{"formula": "oxygen vacancy, low-density amorphous InGaZnO4, 5.24 g/cc", "case": "32 sampled electron trap sites, EF at the CBM", "xc": "hybrid DFT (HSE06)", "remark": "a learned potential made the glass; not checked against measurements", "fraction of sites for which q = 0 is the stable charge state [%]": 59, "fraction of sites for which q = +2 is the stable charge state [%]": 41}
{"formula": "co-substituted antipolar Pbca-HfO2 with Sc at a cation fraction of 6.25% and H at an anion fraction of 3.12%", "case": "zero stress, one Hf30Sc2O62H2 special quasirandom structure (SQS)", "xc": "r2SCAN+rVV10", "average AIM (Bader) charge of Sc [e]": 2.11, "average AIM (Bader) charge of Hf [e]": 2.73, "average AIM (Bader) charge of O [e]": -1.36, "average AIM (Bader) charge of H [e]": -0.66}
{"formula": "(K,Ta)-substituted perovskite BaTiO3 with 1 K_Ba and 1 Ta_Ti in a 8-f.u. cell", "case": "1 SQS cell, stress = 0", "xc": "DFT (LDA)", "remark": "not checked against measurements", "E_form from 0.875 perovskite-type BaTiO3 and 0.125 perovskite-type KTaO3 [meV per formula unit]": 29.0}
{"formula": "Si on C's site near the interface of nitrided SiO2 on the polar faces of 4H-SiC", "case": "3.1 Å into the 4H-SiC from interface 2, the C face, (000-1), of 4H-SiC against nitrided SiO2, at a site bonded to 4 Si", "xc": "hybrid DFT (HSE06)", "remark": "one site in one model", "net spin magnetic moment in charge state +4 [Bohr magnetons]": 0.00, "d_min of the Si atom (bond to C, q = +4) [Å]": 1.796, "IAO partial charge on Si (charge state +4) [e]": 0.80}
{"formula": "amorphous In-Zn mixed oxide with a molar In-to-Zn ratio of 5:1", "case": "In atom (neighbours O at 2.06, 2.06 and 2.17 Å; H at 1.85 and 1.94 Å; nearest metal In at 3.25 Å; 1.75 Å from the defect) at an O vacancy holding two H (charge 0; as two H on metals; the missing O was bonded to 3 In; nearest metals In at 1.8 Å, In at 2.3 Å, In at 2.4 Å, In at 3.1 Å and In at 3.3 Å)", "xc": "HSE06 on r2SCAN geometries", "remark": "such values missed their lab check, which had only other elements; a learned potential made the glass", "¹¹⁵In NQCC (C_Q) [MHz]": 191, "electric field gradient asymmetry parameter": 0.61}
{"formula": "amorphous 3:2:1 indium-gallium-zinc oxide", "case": "O atom (bonded to 1 In and 2 Ga at 1.87 to 2.11 Å), melt-quench model no. 5, without defects", "xc": "HSE06 on r2SCAN geometries", "remark": "such values missed their lab check; a learned potential made the glass", "C_Q(¹⁷O) [MHz]": 5.90}
{"formula": "CH3CH2CH3 on the Si/Ti-terminated (0001) surface of Ti5Si3", "xc": "optB88-vdW//rev-vdW-DF2", "remark": "the same calculation in rev-vdW-DF2 missed its lab check on binding energies; the program warned about an electronic state", "harmonic-oscillator adsorption free energy at 10 Pa, 200 °C [eV]": 0.68, "harmonic-oscillator adsorption free energy at 10 Pa, 300 °C [eV]": 0.92, "harmonic-oscillator adsorption free energy at 10 Pa, 400 °C [eV]": 1.16}
{"formula": "amorphous In-Ga-Zn oxide (In:Ga:Zn = 2:1:2)", "case": "In atom (bonded to 6 O at 2.06 to 2.27 Å), defect-free, quenched sample 5", "xc": "HSE06 on r2SCAN geometries", "remark": "such values missed their lab check, which had only other elements; a learned potential made the glass", "¹¹⁵In NQCC (C_Q) [MHz]": 208}
{"formula": "orthorhombic (Pca2_1) HfO2(001) ferroelectric capacitor with W(110) electrodes at zero bias", "case": "8 cation planes thick, bcc W strained to fit the film, abrupt single-domain model, polarization counted from cubic fluorite, with 1/2 O removed and 1/2 N added for each outermost cation at its top interface", "xc": "r2SCAN+rVV10", "remark": "not checked against measurements", "change in mean electron barrier of both interfaces on polarization reversal (Pup − P_down) [eV]": -0.52, "Eup − E_down per unit area [J/m²]": 0.14, "bias VTE on the top electrode for degenerate ±P states (linear approximation) [V]": -0.13}
{"formula": "α-cristobalite SiO2(101) with a single-silanol density of 4.9 nm⁻²", "case": "band of the bend of OH bonded to Ga and Si (one mode per cell) at the reacting site after the step O-SiMe3* + GaMe3 → O-GaMe2* + SiMe4 (earlier: SiMe3(NMe2) binds at O-H and loses NMe2 as HNMe2), simulation cell of 1.6 nm²", "xc": "rev-vdW-DF2", "remark": "such values missed their lab check in r2SCAN+rVV10; the product may have lower forms", "harmonic wavenumber [cm-1]": 1072}
{"formula": "gaseous Li(dmae)", "case": "name: (2-dimethylaminoethoxo)lithium", "xc": "G0W0@ωB97X-D3(BJ)//ωB97X-D3(BJ)", "remark": "not checked against measurements", "binding energy of the occupied level numbered 14 from the HOMO, degenerate sets counted once [eV]": 23.3, "binding energy of the occupied level numbered 15 from the HOMO, degenerate sets counted once [eV]": 27.7, "binding energy of the occupied level numbered 16 from the HOMO, degenerate sets counted once [eV]": 29.1}
{"formula": "wurtzite AlN", "sg": "P63mc", "case": "Ti on Al's site next to Zr on Al's site, charge 0, spin 1, about Cs symmetry, nucleus: Al with 4 N at 1.88 to 1.92 Å, 3.0 Å from the atom with the most spin", "xc": "hybrid DFT (HSE06)", "remark": "the ground state is unsure", "²⁷Al CQ [MHz]": 4.11, "asymmetry parameter η": 0.76, "local spin population from Voronoi analysis [electrons]": 0.010, "l = 0 projected spin population in the atom's PAW sphere [electrons]": 0.002, "Np↑ − Np↓ in the atom's PAW sphere [electrons]": 0.002, "d-orbital spin population in the atom's PAW sphere [electrons]": 0.002}